DFT results

TiV2NbO8 (space group Pm), +3% uniaxial deformation along [001], cell otherwise fixed by DFT (LDA) (remark: doubtful: a control may not isolate what it is meant to, or may not be quite as described) -> density of states N(E) averaged over approximately E_F ± 0.4 eV 0.360 states/eV per atom, spin polarisation of the electronic states near the Fermi level 43.18 %, maximum atom-resolved spin moment 1.217 Bohr magnetons
NbCoAl2 (space group P4/mmm), magnetic moments reversed on every other (110) plane by DFT-PBEsol -> density of states N(E) averaged over approximately E_F ± 0.4 eV 0.646 states/eV per atom, maximum atom-resolved spin moment 0.960 Bohr magnetons, total energy with respect to the ferromagnetically initialised solution -50.84 meV per Co atom
MgCdSn4O6 (space group P3m1), in the unit cell of MgCdZn4O6 by revPBE -> density of states N(E) averaged over approximately E_F ± 0.4 eV 0.158 states/eV per atom
Pt3Pd4NiSi8 (space group Pm), at a pressure of 12 GPa by DFT-PBE -> density of states N(E) averaged over approximately E_F ± 0.4 eV 0.243 states/eV per atom
Ru4IrCu3Al6 (space group Amm2), +3% shear strain between [001] and [010] by DFT-r2SCAN -> density of states N(E) averaged over approximately E_F ± 0.4 eV 0.452 states/eV per atom, strain energy 2.237 meV per atom, shear stress τ 1.793 GPa
W3TaS7Se (space group P3m1), in the unit cell of W3VS7Se by PBE+D3(BJ) -> density of states N(E) averaged over approximately E_F ± 0.4 eV 0.182 states/eV per atom
SbVS4 (space group P6_3/mmc), nonmagnetic calculation by DFT (LDA) -> density of states N(E) averaged over approximately E_F ± 0.4 eV 0.655 states/eV per atom
NiCu9Al2 (space group P-3m1), at a pressure of 2.5 GPa by DFT-PBE -> density of states N(E) averaged over approximately E_F ± 0.4 eV 0.370 states/eV per atom
AlB2N3 (space group P3m1) by r2SCAN+D3(BJ) -> density of states N(E) averaged over approximately E_F ± 0.4 eV 0.183 states/eV per atom
TaRuN2 (space group P-6) by DFT-PBE -> density of states N(E) averaged over approximately E_F ± 0.4 eV 0.654 states/eV per atom
Co3Ni5B4 (space group Amm2) by DFT-PBEsol -> density of states N(E) averaged over approximately E_F ± 0.4 eV 0.916 states/eV per atom, spin polarisation of the electronic states near the Fermi level -20.37 %, maximum atom-resolved spin moment 0.545 Bohr magnetons
Fe2Co6NiSi3 (space group I4/mmm) by DFT-PBE -> density of states N(E) averaged over approximately E_F ± 0.4 eV 0.827 states/eV per atom, spin polarisation of the electronic states near the Fermi level -44.17 %, maximum atom-resolved spin moment 2.732 Bohr magnetons